DFT results

RuIr [P-3m1] by MACE-MPA-0 (machine-learned potential) -> volume 14 Å³ per atom